Cr4GeSe8 [R-3m]; r²SCAN; incompressibility: 44 GPa
HfTi3Zn4 [P4/mmm]; r²SCAN; incompressibility: 122 GPa
Fe2(O2)F5 [Imma]; r2SCAN+U; incompressibility: 36 GPa
La3Ni2In4 [C2/m]; r²SCAN; incompressibility: 65 GPa
V4C2P [Cmcm]; r²SCAN; incompressibility: 252 GPa
Rb4(O2)3 [Fdd2]; r²SCAN; incompressibility: 27 GPa
HfV2O6 [C2/m]; r2SCAN+U; incompressibility: 77 GPa
MnAg2Au [I4/mmm]; r²SCAN; incompressibility: 113 GPa